DFT results

The removal of one surface atom as Au(g) on gold (100) surface, bare before adsorption, with 5.9 × 10¹⁴ Br atoms/cm² adsorbed (A = 1.34 nm² per surface cell) was studied in r²SCAN+rVV10 (remark: not checked against measurements; an upper bound), where its removal energy (at the easiest site found, with any ligands taken from the surface) equals 4.14 eV.
an isolated neutral Si–Xe atom pair (lowest state found, E(AB) − E(A) − E(B)) was studied in scalar-relativistic Hartree-Fock (remark: not checked against measurements), where its interaction energy (1.2 Å apart) equals 75.59 eV, its interaction energy (1.3 Å apart) equals 54.12 eV, its interaction energy (1.4 Å apart) equals 38.49 eV, its interaction energy (1.5 Å apart) equals 27.20 eV, its interaction energy (1.6 Å apart) equals 19.16 eV and its interaction energy (1.8 Å apart) equals 9.505 eV.
Within ωB97M-V//ωB97X-D3(BJ), gaseous CrCl2 (name: chromium dichloride) is found to have a change in the cation's energy on relaxing from the neutral's geometry of -0.31 eV and a change in the anion's energy on relaxing from the neutral's geometry of -0.40 eV.
the reaction Ni(dmap)* + H* → Ni* + Hdmap* on Si-terminated NiSi2(111) (Hdmap: 1-dimethylamino-2-propanol, dmap: 1-dimethylamino-2-propoxide) was studied in harmonic transition-state theory on r²SCAN+rVV10//rev-vdW-DF2 (remark: the same calculation in rev-vdW-DF2 missed its lab check on barriers; the saddle is only one stage's, and another may be higher; DFT didn't follow the whole path), where its log10 of the forward rate constant in s⁻¹ (200 °C, per site at unit coverages) equals -10.2, its log10 of the forward rate constant in s⁻¹ (300 °C, per site at unit coverages) equals -5.8, its log10 of the forward rate constant in s⁻¹ (400 °C, per site at unit coverages) equals -2.7 and its log10 of the backward rate constant in s⁻¹ (300 °C, per site at unit coverages) equals 6.7.
Within ωB97M-V//ωB97X-D3(BJ), gas-phase elimination of atomic chlorine from SnCl$_2$(CO)⁺ yielding SnCl(CO)⁺ (remark: not checked against measurements) is found to have a dissociation energy at 0 K of 1.33 eV.
a coherent epitaxial Ir film on Fe(100) was studied in RPBE (remark: the same calculation in r2SCAN+rVV10 missed its lab check on wetting), where its energy per atom to add monolayer 1 from the unstrained bulk metal (negative if it wets) equals -0.04 eV, its energy per atom to add monolayer 2 from the unstrained bulk metal equals 0.39 eV, its energy per atom to add monolayer 3 from the unstrained bulk metal equals -0.04 eV, its change in surface energy from the first monolayer, against the bulk metal equals -0.07 J/m², its binding energy per atom of the first monolayer against free atoms (positive if bound) equals 6.57 eV and its energy per atom to bury the first monolayer under the substrate's top layer equals -0.04 eV.
CH$_4$* dissociation to CH$_3$* + H* on CH/Rh(111) with 4.0 CH species/nm² (lateral cell area: 1.01 nm²) was studied in harmonic transition-state theory on optB88-vdW//rev-vdW-DF2 (remark: the same calculation in rev-vdW-DF2 missed its lab check on clean surfaces' barriers), where its log10 of the forward rate constant in s⁻¹ (200 °C) equals 4.4, its log10 of the forward rate constant in s⁻¹ (300 °C) equals 5.5, its log10 of the forward rate constant in s⁻¹ (400 °C) equals 6.2, its log10 of the backward rate constant in s⁻¹ (300 °C, per site at unit coverages) equals 8.4 and its log10 of the reaction probability per collision from the gas (300 °C, if the layer doesn't block it) equals -5.2.
Within LDA, tetragonal P42/nmc ZrO$_2$ with Al substituting 6.25% of the cation sites and charge-compensating vacancies on 1.56% of the O sites (epitaxial constraint: polar phase (111), biaxial strain +1%, orientation of lowest energy for this phase, 1 SQS, Zr$_{30}$Al$_2$O$_{63}$) (remark: not checked against measurements) is found to have a mean optical permittivity of 5.42.